At the PET-OMAD-S (machine-learned potential) level, KCNS (Pbcm) (uniaxial [100] strain of +3%, laterally clamped) shows a strain energy of 1.565 meV per atom and a σ (uniaxial, tension positive) of 0.779 GPa.

According to PET-OMat-S (machine-learned potential), PtIrRuMo3 (Amm2) (ε_[001] = +2.4%, uniaxial) has a strain energy of 6.467 meV per atom and a σ (uniaxial, tension positive) of 5.748 GPa.

According to PET-OMat-S (machine-learned potential), CdCu2GeSe2Te2 (Fmm2) (ε_[100] = -1.6%, uniaxial) has a strain energy of 1.199 meV per atom and a σ (uniaxial, tension positive) of -0.871 GPa.

At the BEEF-vdW level, SnSi7C2Ge6 (R3m) (+1.6% biaxial strain in the (0001) plane, other dimensions held) shows a strain energy of 5.987 meV per atom and a direction-averaged in-plane stress σip (positive for tension) of 2.982 GPa.

At the EAM (force field) level, PdPtFe6 (Fm-3m) (ε_[001] = +0.5%, uniaxial) shows a strain energy of 0.048 meV per atom and a σ (uniaxial, tension positive) of 0.256 GPa.

According to MACE-MPA-0 (machine-learned potential), 2H-CuScO2 (ε_[0001] = +1.5%, uniaxial) has a strain energy of 2.418 meV per atom and a σ (uniaxial, tension positive) of 3.896 GPa.

At the r2SCAN+D3(BJ) level, SnSc6Te10 (R-3m) (+3% biaxial strain in the (0001) plane, other dimensions held) (remark: doubtful: two programs disagree under rVV10) shows a strain energy of 15.24 meV per atom.

According to PET-MAD-S 1.6 (machine-learned potential), NaSrSb (P63/mmc) (+1% uniaxial strain along [1-100]) has a strain energy of 0.104 meV per atom and a σ (uniaxial, tension positive) of 0.062 GPa.

At the PBEsol level, Co3FeSc2 (R-3m) ((0001) biaxial strain, ε = +0.8%) shows a strain energy of 0.969 meV per atom and a direction-averaged in-plane stress σip (positive for tension) of 1.716 GPa.

At the PET-OMat-S (machine-learned potential) level, GaCa2BaO4F (I4/mcm) ((001) biaxial strain, ε = -1%) shows a strain energy of 1.743 meV per atom and a direction-averaged in-plane stress σip (positive for tension) of -2.011 GPa.

According to PET-OMAD-S (machine-learned potential), Tl2BaSe2O8 (R-3m) ([0001]–[11-20] shear strain: +3.6%) has a strain energy of 0.863 meV per atom and a tangential stress of 0.449 GPa.

According to SevenNet-l3i5+D3(BJ) (machine-learned potential), In2SeS (P-6m2) (-1% biaxial strain in the (0001) plane) has a strain energy of 1.642 meV per atom and a direction-averaged in-plane stress σip (positive for tension) of -0.951 GPa.

At the PET-OMat-S (machine-learned potential) level, HfTi3C4 (Cmmm) ((001) biaxial strain, ε = -2%) shows a strain energy of 13.85 meV per atom and a direction-averaged in-plane stress σip (positive for tension) of -10.63 GPa.

According to PBEsol, Sr2Nb2O7 (Cmc21) (-4.5% biaxial strain in the (001) plane, other dimensions held) has a strain energy of 51.37 meV per atom and a direction-averaged in-plane stress σip (positive for tension) of -14.19 GPa.

At the r²SCAN level, β-lead(IV) oxide (P42/mnm) ((001) biaxial strain, ε = +2%) shows a strain energy of 4.925 meV per atom and a direction-averaged in-plane stress σip (positive for tension) of 3.003 GPa.

At the PET-OMAD-S (machine-learned potential) level, Cs6TeSO8F2 (F-43m) ((111) biaxial strain, ε = +3%) shows a strain energy of 4.377 meV per atom and a direction-averaged in-plane stress σip (positive for tension) of 0.997 GPa.